First-principles data

[r2SCAN+rVV10] O vacancy close to the Ge(001)/GeO2 interface, 0.6 Å into the amorphous GeO2 from interface 1, total charge 0, reaction: Ge-Ge + HF → Ge-F + H-Ge (remark: one path at one site in one model; the bonds that change differ from those named; may include a change elsewhere in the stack; the products have a lower arrangement; not checked against measurements): activation energy for the reverse reaction, E_a,r = 1.61 eV, reaction energy, ΔE = -0.65 eV
[r2SCAN+rVV10] fluorinated monoclinic ZrO2(-111), with 18.0 F per nm², etch step *ZrF5 + HCl(g) → *ZrF5-Cl + H (on 1 O) (HCl splitting its H-Cl bond), 1.33 nm² cell (remark: not checked against measurements; a lower path may exist; a surface atom is also pulled from its site; other bonds change too; the product isn't quite the equation's; the surface is metastable, as it has a lower form): ΔE‡_rev = 0.26 eV
[HSE06-D3(BJ)//r2SCAN+rVV10] Ge(100)-(2×1):Br with one Br per dimer atom, etch step (*Ge)GeBr3 → *GeBr + GeBr2(g) (GeBr2 leaving; once the site has reacted with 2 Br2), 1.28 nm² surface cell (remark: r2SCAN+rVV10 missed its lab check on barriers; includes the strain of a crowded layer; may include the relief of strain in an etched pit; other bonds change too): E_a,rev (from adsorbed products) = 0.84 eV
[RPBE//r2SCAN+rVV10] m-HfO2(-111), clean surface, etch step *HfF + HF(g) → *HfF-F + H (on 1 O) (HF splitting its H-F bond; once the site has reacted with 1 HF), 1.31 nm² surface cell (remark: not checked against measurements; a higher saddle may lie on the way; the saddle covers only a later part of the step; the saddle covers only part of the step): backward reaction barrier = 0.00 eV
[r2SCAN+rVV10] Si0.5Ge0.5(100)(2×1) with two H per dimer (one on each atom), etch step (*Si)SiH3 + *Ge-H → *Si + *Ge + SiH4(g) (SiH4 leaving, with a neighbour's H; once the site has reacted with 2 H2), starting coordination of the Si site: 3 H at 1.48, 1.48, 1.49 Å + 1 Si at 2.35 Å, scissile bond 2.35 Å, A_cell = 1.22 nm² (remark: this method missed its lab check on barriers; may include the relief of strain in an etched pit; one random arrangement of the alloy): E_a,rev (from adsorbed products) = 0.56 eV
[HSE06-D3(BJ)//r2SCAN+rVV10] α-cristobalite SiO2(101) slab terminated by 4.9 single Si–OH groups per nm² of surface, etch step (*O)3Si(NH2) + HCl(g) → (*O)3SiCl + NH3(g) (HCl replacing NH2), 1.63 nm² surface cell (remark: r2SCAN+rVV10 missed its lab check on barriers; a higher saddle may lie on the way; the saddle covers only a later part of the step; the saddle covers only part of the step): E_a,rev (from adsorbed products) = 0.36 eV
[HISS] regular Si–Si bond near the Si(001)/SiO2 interface, 0.2 Å into the amorphous SiO2 from interface 2, total charge +1, reaction: Si-H-Si → Si-Si + H on a nearby anion (remark: one path at one site in one model; the products have a lower arrangement; not checked against measurements): activation energy for the reverse reaction, E_a,r = 1.42 eV, reaction energy, ΔE = 0.38 eV
[HSE06] O-vacancy defect near the Hf0.5Zr0.5O2(100) (orthorhombic)/SiO2 (amorphous) interface, 0.7 Å into the orthorhombic Hf0.5Zr0.5O2 from interface 1, total charge 0, reaction: the O vacancy + H2 → 2 H on its cations (remark: one path at one site in one model; the H2 is bound to the site; a doubtful saddle; no saddle lies above both ends; more than one step, with one saddle converged; not checked against measurements): activation energy for the reverse reaction, E_a,r = 2.05 eV
[HSE06-D3(BJ)//r2SCAN+rVV10] Si(100)-(2×1):Cl with one Cl per dimer atom, etch step (*Si)2(*SiCl)SiCl + NH3(g) → (*Si)2(*SiCl)Si(NH2) + HCl(g) (NH3 replacing Cl), 1.18 nm² surface cell (remark: r2SCAN+rVV10 missed its lab check on barriers; a higher saddle may lie on the way; the saddle covers only a later part of the step; the saddle covers only part of the step): E_a,rev (from adsorbed products) = 0.20 eV
[r2SCAN+rVV10] β-Si3N4(0001) slab capped with 6.0 OH/nm² and 6.0 NH/nm², etch step (*N)2SiF2 + HF(g) + NH3(g) → (*N)SiF3 + *NH + NH3(g) (HF breaking the Si-N back bond, with NH3 as the proton's relay; once the site has reacted with 1 HF; the site also has a dative bond to *NH2), 1.50 nm² surface cell (remark: this method missed its lab check on barriers; a higher saddle may lie on the way; a lower path may exist; the saddle covers only a later part of the step; the saddle covers only part of the step; the surface is metastable, as it has a lower form): E_a,rev (from adsorbed products) = 1.39 eV
[r²SCAN] vacant O site near the boundary between non-crystalline Al2O3 and non-crystalline InGaZnO4, 2.4 Å into the amorphous InGaZnO4 from interface 1, total charge 0, reaction: the O vacancy + H2 → 2 H on its cations (remark: one path at one site in one model; the H2 is bound to the site; may include a change elsewhere in the stack; not checked against measurements): activation energy for the reverse reaction, E_a,r = 1.51 eV
[r²SCAN] near-interface Ga dangling bond with three N back-bonds at Al2O3/Al0.25Ga0.75N(0001), 0.9 Å into the Al0.25Ga0.75N from interface 1, the Ga face, (0001), of Al0.25Ga0.75N against Al2O3, total charge 0, reaction: Ga• + NH3 → Ga-NH2 + H (remark: one path at one site in one model; the released atom ends up bonded, not free; not checked against measurements): activation energy for the reverse reaction, E_a,r = 0.38 eV